{"compound": "monoclinic Br6CdGe2", "space_group": "#12", "system": "at the lattice parameters of PbGe2Br6", "method": "r²SCAN+rVV10", "effective mass of electrons [m₀]": 0.54}
{"compound": "hexagonal CsLaTe2", "space_group": "#194", "method": "r2SCAN", "effective mass of electrons [m₀]": 0.58}
{"compound": "trigonal Ag2BaMgO8Ta2", "space_group": "#147", "method": "mBJ", "effective mass of electrons [m₀]": 0.58}
{"compound": "tetragonal B4P5Sc", "space_group": "#82", "method": "HSE06", "effective mass of electrons [m₀]": 0.59}
{"compound": "orthorhombic CdS3Zn2", "space_group": "#36", "method": "LAK", "effective mass of electrons [m₀]": 0.21}
{"compound": "open-framework Si (Si24)", "system": "+1.6% uniaxial deformation along [001], cell otherwise fixed", "observed": "unstrained Si (phase not stated): electron mass 0.19 m_e (lowest value of the anisotropic mass)", "method": "GFN1-xTB (tight binding)", "remark": "doubtful: the result may have an error that comes from the set-up or the analysis", "effective mass of electrons [m₀]": 0.41}
{"compound": "trigonal AlAs2In2P", "space_group": "#156", "system": "pressure: 3 GPa", "method": "PBEsol", "effective mass of electrons [m₀]": 0.06}
{"compound": "cubic CaLa2O4", "space_group": "#227", "method": "r2SCAN", "effective mass of electrons [m₀]": 0.89}
{"compound": "rhombohedral In2Se6Zn3", "space_group": "#146", "system": "+2.25% uniaxial deformation along [11-20], cell otherwise fixed", "method": "PBEsol", "effective mass of electrons [m₀]": 0.10}
{"compound": "rhombohedral Cl2F12KRb", "space_group": "#148", "method": "PBEsol", "remark": "doubtful", "effective mass of electrons [m₀]": 3.92}
{"compound": "orthorhombic O12Sn3SrTi4", "space_group": "#38", "method": "MVS", "remark": "doubtful", "effective mass of electrons [m₀]": 1.33}
{"compound": "hexagonal As4CsN3O6", "space_group": "#191", "system": "shear strain of +3.6% between the [1-100] and [11-20] directions", "method": "HSE06", "effective mass of electrons [m₀]": 0.44}
{"compound": "monoclinic Al2GaN6Sc3", "space_group": "#8", "system": "-1.6% [001] uniaxial strain", "method": "PBEsol", "effective mass of electrons [m₀]": 0.72}
{"compound": "SrGeBr6", "space_group": "R-3m", "method": "r2SCAN", "effective mass of electrons [m₀]": 0.33}
{"compound": "TlInCl6", "space_group": "C2", "system": "-3.6% biaxial strain in the (001) plane", "method": "PBEsol+D3(BJ)", "effective mass of electrons [m₀]": 0.90}
{"compound": "orthorhombic BaCaMg4P4", "space_group": "#65", "method": "PBEsol", "effective mass of electrons [m₀]": 0.28}
{"compound": "Ga3Sc2In2N7", "space_group": "I4/mmm", "method": "r2SCAN", "effective mass of electrons [m₀]": 0.37}
{"compound": "rhombohedral AuNa3S2", "space_group": "#155", "system": "at the lattice parameters of Ag3AuS2", "method": "HSE06", "remark": "doubtful: a control may not isolate what it is meant to, or may not be quite as described", "effective mass of electrons [m₀]": 0.59}
{"compound": "tetragonal urea (CH4N2O)", "method": "r2SCAN", "effective mass of electrons [m₀]": 0.77}
{"compound": "tetragonal BiPSSr4", "space_group": "#107", "system": "pressure: 1 GPa", "method": "r2SCAN", "effective mass of electrons [m₀]": 0.15}
{"compound": "monoclinic La2NaO6Ta", "space_group": "#14", "system": "(100) in-plane biaxial strain of +2.4%", "method": "r2SCAN", "remark": "doubtful", "effective mass of electrons [m₀]": 1.46}
{"compound": "RbTaP2O8", "space_group": "C2/m", "system": "+1.5% uniaxial strain along [001]", "method": "HSE06", "remark": "doubtful", "effective mass of electrons [m₀]": 1.11}
{"compound": "orthorhombic Ca3NP2Y", "space_group": "#71", "system": "-0.75% [001] uniaxial strain", "method": "PBEsol", "effective mass of electrons [m₀]": 0.24}
{"compound": "monoclinic benzene (C6H6)", "system": "pressure: 1 GPa", "method": "rVV10", "effective mass of electrons [m₀]": 1.25}
{"compound": "Cd2ZnS2Se", "space_group": "P3m1", "system": "at 6 GPa", "method": "PBEsol", "effective mass of electrons [m₀]": 0.11}
{"compound": "tetragonal CdHgMg2Te4", "space_group": "#82", "system": "(001) in-plane biaxial strain of +3%", "method": "r2SCAN", "effective mass of electrons [m₀]": 0.14}
{"compound": "RaTiF6", "space_group": "R-3m", "method": "PBEsol", "effective mass of electrons [m₀]": 4.50}
{"compound": "monoclinic Li3O4V", "space_group": "#13", "system": "-1% [010] uniaxial strain", "method": "PBEsol", "effective mass of electrons [m₀]": 3.23}
{"compound": "cubic AsLi3O4", "space_group": "#218", "system": "(001) in-plane biaxial strain of -1.5%", "method": "r2SCAN", "effective mass of electrons [m₀]": 0.60}
{"compound": "monoclinic C10H6Tl2F4N4", "space_group": "#12", "system": "pressure: 4 GPa", "method": "N12", "effective mass of electrons [m₀]": 1.43}
{"compound": "rhombohedral Al3In2NP4", "space_group": "#160", "method": "TASK", "effective mass of electrons [m₀]": 0.21}
{"compound": "C8H8Br4", "space_group": "P21/c", "system": "at 2 GPa", "method": "r²SCAN+SOC", "remark": "doubtful", "effective mass of electrons [m₀]": 2.10}